Simulation summary

crystal & symmetry & functional & result \\
\hline
W7Ni & I4/mmm & MACE-MPA-0 (machine-learned potential) & energy of formation 0.13 eV per atom \\
tetragonal YInOTe$_{2}$ & P4/nmm & PBEsol & volume 25.5 Å³ per atom \\